Crystal; Space group; Method; N(E) within ~0.2 eV of E_F [states/eV per atom]
HCoSe2; Cmcm; LDA; 0.480